DFT results

compound  symmetry  case  theory  closest silver–oxygen distance, charge state +1 [Å]  displacement of Ag from the lattice site in charge state +1 [Å]  closest silver–oxygen distance, charge state 0 [Å]  displacement of Ag from the lattice site in charge state 0 [Å]
ferroelectric LiTaO3  R3c  Ag on Li's site  HSE06 hybrid DFT  2.11  0.03  2.19  0.47